Computed values

Compound & Space group & System & Theory & Remark & net magnetization [μB/atom] \\
\hline
Ba$_6$Re$_2$N$_6$O & R-3 & - & PBEsol+SOC & doubtful & 0.0 \\
Fe3NiSi4 & R3 & at 5 GPa & GAM & - & 0.3 \\
Ir$_2$Co$_3$PtAl$_2$ & Pmmm & +1% (001) biaxial strain & HISS & - & 0.9 \\
La$_2$VAlO$_6$ & P4/mmm & - & mTASK & - & 0.2 \\